DFT results

RuAl (Pm-3m), step along [1-11] on the (110) surface, unreconstructed, one layer high, from the vicinal (3 2 -1) surface with terraces 6.1 Å wide
functional: r2SCAN+rVV10 on rescaled PBEsol geometries
remark: this method missed its lab check; run without spin, though a magnetic state lies lower
ledge formation energy per edge repeat unit: 849 meV
step energy per unit length: 164.4 meV/Å

C14 Laves phase KAg2, r2SCAN structure
functional: r2SCAN with spin–orbit coupling + Boltzmann transport with a constant mean free path
remark: not checked against measurements
transverse orbital magnetoresistance Δρ/ρ at Bλ = 100 T nm (averaged over three axes): 1.2 %
transverse orbital magnetoresistance Δρ/ρ at Bλ = 1000 T nm (averaged over three axes): 38 %
three-axis-averaged longitudinal orbital magnetoresistance at Bλ = 100 T·nm: 0.28 %
three-axis-averaged longitudinal orbital magnetoresistance at Bλ = 1000 T·nm: 6.9 %

dissociative attachment of an electron to an isolated Mo(O2CH) molecule yielding O2CH⁻ and atomic Mo
functional: CCSD(T)//ωB97X-D3(BJ)
remark: not checked against measurements
reaction threshold energy from thermochemistry at 0 K: 0.23 eV

a-HfO2/a-InGaZn4O7 interface with a nearby oxygen vacancy, 0.9 Å into the amorphous InGaZn4O7 from interface 2, total charge 0, reaction: the O vacancy + H2 → 2 H on its cations
functional: HSE
remark: one path at one site in one model; an end point may not be fully relaxed; not checked against measurements
initial-state energy on the reaction path, measured from the bare neutral site and isolated H2: 0.77 eV
EFS relative to neutral site + H2(g): 0.35 eV

AlMe2(OiPr) adsorbed on α-cristobalite SiO2(101) with 4.9 Si-CH3 per nm², coverage 0.61 per nm², intact
functional: r2SCAN+rVV10
net Bader charge of the adsorbate: 0.00 e
ΔE_vac on adsorption: 0.15 eV

reaction Ru(cyclo[CCHCHCHCH])(Cp)* → Ru(Cp)* + cyclo[CCHCHCHCH]* on Ru(0001)
functional: r2SCAN+rVV10//rev-vdW-DF2
remark: the same calculation in rev-vdW-DF2 missed its lab check
activation energy (Ea) relative to the adsorbed reactant state: 0.83 eV

the gas-phase reaction Al(iPr)Cl2 → AlHCl2 + propene
functional: PBE0-D3(BJ)
size of the imaginary frequency along the reaction coordinate at the transition state: 742 cm-1
C-H distance of the breaking bond at the TS: 1.688 Å
Al-C distance of the breaking bond at the TS: 2.087 Å
d(Al-H) of the forming bond in the transition state: 1.660 Å

one Au adatom on unsupported graphene with one missing C atom, under 2% biaxial tension
functional: rev-vdW-DF2 on r2SCAN+rVV10 geometries
remark: not checked against measurements; leaving the opening costs more
through-sheet diffusion barrier from where the atom lands: 2.08 eV